Simulation summary

amorphous HfO2 with 6.7 OH per nm², reaction O-H* + HfCp(NMe2)3 → O-Hf(C5H5)(NMe2)2* + HNMe2 (HfCp(NMe2)3 = (cyclopentadienyl)tris(dimethylamido)hafnium) at a full inhibitor layer of pyrrole (bound by pyrrole + OH* → C4H4N* + H2O; 3.3 per nm²), 1.19 nm² cell
functional: r²SCAN+rVV10
remark: one patch of a glass that a learned potential made
Bader atomic charge of the O atom taking part in the reaction, at the transition state: -1.24 e
Bader atomic charge of the H atom taking part in the reaction, at the transition state: 0.56 e
Bader atomic charge of the Hf atom taking part in the reaction, at the transition state: 2.37 e
Bader atomic charge of the N atom taking part in the reaction, at the transition state: -1.24 e

methylated amorphous SiO2 (a model of SiOCH), with 2.8 Si-CH3 and 1.4 OH per nm², reaction O-H* + Si2Cl6 → O-SiCl3* + SiHCl3, 1.45 nm² cell
functional: r²SCAN+rVV10
remark: one patch of a glass that a learned potential made; the slab may have a lower form
Bader atomic charge of the O atom taking part in the reaction, at the transition state: -1.57 e
Bader atomic charge of the H atom taking part in the reaction, at the transition state: 0.54 e

β-Si₃N₄(0001) surface terminated with 6.0 OH nm⁻² and 6.0 NH nm⁻², reaction RuCpEt(CO)2 → Ru(C5H5)Et(CO)* + CO (RuCpEt(CO)2 = dicarbonyl(cyclopentadienyl)(ethyl)ruthenium), 1.50 nm² cell
functional: r²SCAN+rVV10
remark: the slab has a lower form
Bader atomic charge of the O atom taking part in the reaction, at the transition state: -1.47 e
Bader atomic charge of the Ru atom taking part in the reaction, at the transition state: 0.85 e
Bader atomic charge of the C atom taking part in the reaction, at the transition state: 0.98 e

Cu₂O(100) with 5.6×10¹⁴ cm⁻² bridging OH (copper native oxide model), reaction O-H* + Mo(cht)(CO)3 → O-Mo(CO)3(cht·H)* (Mo(cht)(CO)3 = tricarbonyl(cycloheptatriene)molybdenum), 1.43 nm² cell
functional: r²SCAN+rVV10
Bader atomic charge of the O atom taking part in the reaction, at the transition state: -1.13 e
Bader atomic charge of the H atom taking part in the reaction, at the transition state: 0.37 e
Bader atomic charge of the Mo atom taking part in the reaction, at the transition state: 1.52 e
Bader atomic charge of the C atom taking part in the reaction, at the transition state: -0.13 e

amorphous TiO₂ surface bearing 4.1 OH groups per nm², reaction O-H* + MoCl5 → O-MoCl4* + HCl at a full inhibitor layer of acetylacetone (enol) (bound by Hacac + OH* → C5H7O2* + H2O; 2.0 per nm²), 1.46 nm² cell
functional: r²SCAN+rVV10
remark: one patch of a glass that a learned potential made
Bader atomic charge of the O atom taking part in the reaction, at the transition state: -1.07 e
Bader atomic charge of the H atom taking part in the reaction, at the transition state: 0.50 e
Bader atomic charge of the Mo atom taking part in the reaction, at the transition state: 2.21 e
Bader atomic charge of the Cl atom taking part in the reaction, at the transition state: -0.52 e

wurtzite CoO(0001) with 5.7 bridging OH per nm² (a model of native cobalt oxide), reaction OH* + aniline → NHPh* + H2O, 1.40 nm² cell
functional: r²SCAN+rVV10
Bader atomic charge of the O atom taking part in the reaction, at the transition state: -1.26 e
Bader atomic charge of the N atom taking part in the reaction, at the transition state: -1.23 e
Bader atomic charge of the H atom taking part in the reaction, at the transition state: 0.59 e

amorphous InGaZnO₄ surface bearing 6.9 OH groups per nm², reaction MoO2Cl2 → MoO2Cl* + Cl* at a full inhibitor layer of aniline (bound by aniline + OH* → C6H6N* + H2O; 4.3 per nm²), 1.16 nm² cell
functional: r²SCAN+rVV10
remark: an unconfirmed saddle; one patch of a glass that a learned potential made; the slab has a lower form
Bader atomic charge of the O atom taking part in the reaction, at the transition state: -1.25 e
Bader atomic charge of the Zn atom taking part in the reaction, at the transition state: 1.28 e
Bader atomic charge of the Mo atom taking part in the reaction, at the transition state: 2.58 e
Bader atomic charge of the Cl atom taking part in the reaction, at the transition state: -0.64 e

amorphous Al₂O₃ surface bearing 7.2 OH groups per nm², reaction O-H* + MoCl5 → O-MoCl4* + HCl at a full inhibitor layer of hexanethiol (bound by HexSH + OH* → C6H13S* + H2O; 4.5 per nm²), less one molecule per cell,, 1.11 nm² cell
functional: r²SCAN+rVV10
remark: one patch of a glass that a learned potential made; the slab has a lower form
Bader atomic charge of the O atom taking part in the reaction, at the transition state: -1.23 e
Bader atomic charge of the H atom taking part in the reaction, at the transition state: 0.50 e
Bader atomic charge of the Mo atom taking part in the reaction, at the transition state: 2.18 e
Bader atomic charge of the Cl atom taking part in the reaction, at the transition state: -0.50 e

amorphous RuO₂ film on Ru(0001) bearing 3.8 OH/nm² (model of the native oxide on Ru), reaction O-H* + Ru(EtCp)2 → O-Ru(EtCp)* + EtCpH (Ru(EtCp)2 = bis(ethylcyclopentadienyl)ruthenium) at a full inhibitor layer of (dimethylamino)trimethylsilane (bound by SiMe3(NMe2) + H* → SiC3H9* + C2H7N; 2.5 per nm²), 1.57 nm² cell
functional: r²SCAN+rVV10
remark: a surface atom is drawn up, over an unknown barrier; an unconfirmed saddle; one patch of a glass that a learned potential made
Bader atomic charge of the O atom taking part in the reaction, at the transition state: -0.97 e
Bader atomic charge of the H atom taking part in the reaction, at the transition state: 0.39 e
Bader atomic charge of the Ru atom taking part in the reaction, at the transition state: 0.88 e
Bader atomic charge of the C atom taking part in the reaction, at the transition state: -0.14 e

hydroxylated m-ZrO₂(-111) surface (4.5 bridging OH/nm²), reaction Mo(PhEt)2 → Mo(PhEt)* + PhEt (Mo(PhEt)2 = bis(ethylbenzene)molybdenum), 1.33 nm² cell
functional: r²SCAN+rVV10
Bader atomic charge of the O atom taking part in the reaction, at the transition state: -1.30 e
Bader atomic charge of the Mo atom taking part in the reaction, at the transition state: 1.12 e

bare Mo(110) slab, reaction MoO2Cl2 → MoOCl* + O* + Cl* (in which further bonds part too), 1.12 nm² cell
functional: r²SCAN+rVV10
remark: a structure isn't fully relaxed; other bonds change too
Bader atomic charge of the O atom taking part in the reaction, at the transition state: -1.16 e

amorphous WO3 with 4.1 OH per nm² (a model of tungsten's native oxide), carrying the product of O-H* + Ru(EtCp)2 → O-Ru(EtCp)* + EtCpH, reaction Ru(EtCp)* + H2 → RuH(EtCp)* + H* (with that H on an atom that held the fragment), 1.46 nm² cell
functional: r²SCAN+rVV10
remark: may be too low, as electrons probably enter the slab's coarsely sampled conduction band; one patch of a glass that a learned potential made
Bader atomic charge of the O atom taking part in the reaction, at the transition state: -1.11 e
Bader atomic charge of the Ru atom taking part in the reaction, at the transition state: 0.82 e

amorphous Ta2O5 with 4.7 OH per nm², reaction O-H* + MoCl5 → O-MoCl4* + HCl at a full inhibitor layer of acetic acid (bound by AcOH + OH* → C2H3O2* + H2O; 3.9 per nm²), less one molecule per cell,, 1.27 nm² cell
functional: r²SCAN+rVV10
remark: one patch of a glass that a learned potential made; the slab has a lower form
Bader atomic charge of the O atom taking part in the reaction, at the transition state: -1.08 e
Bader atomic charge of the H atom taking part in the reaction, at the transition state: 0.52 e
Bader atomic charge of the Mo atom taking part in the reaction, at the transition state: 2.22 e
Bader atomic charge of the Cl atom taking part in the reaction, at the transition state: -0.54 e

bare Ru(0001), reaction [C2F3O2]* + Ru(tmm)(CO)3 → [C2F3O2]Ru(tmm)(CO)2* + CO (Ru(tmm)(CO)3 = tricarbonyl(trimethylenemethane)ruthenium) at a full inhibitor layer of CF3COOH (bound by CF3COOH → C2O2F3* + ½ H2; 6.3 per nm²), less one molecule per cell,, 1.57 nm² cell
functional: r²SCAN+rVV10
remark: an unconfirmed saddle
Bader atomic charge of the O atom taking part in the reaction, at the transition state: -1.19 e
Bader atomic charge of the Ru atom taking part in the reaction, at the transition state: 0.92 e
Bader atomic charge of the C atom taking part in the reaction, at the transition state: 1.18 e

a-Si₂N₂O surface with 1.7 NH₂ nm⁻², 3.4 OH nm⁻² and 3.4 NH nm⁻², reaction O-[C3H9Si]* + MoCl5 → O-MoCl4* + [C3H9Si]Cl at a full inhibitor layer of (dimethylamino)trimethylsilane (bound by SiMe3(NMe2) + H* → SiC3H9* + C2H7N; 2.5 per nm²), less one molecule per cell,, 1.18 nm² cell
functional: r²SCAN+rVV10
remark: one patch of a glass that a learned potential made; the slab has a lower form
Bader atomic charge of the O atom taking part in the reaction, at the transition state: -1.51 e
Bader atomic charge of the Si atom taking part in the reaction, at the transition state: 2.89 e
Bader atomic charge of the Mo atom taking part in the reaction, at the transition state: 2.17 e
Bader atomic charge of the Cl atom taking part in the reaction, at the transition state: -0.48 e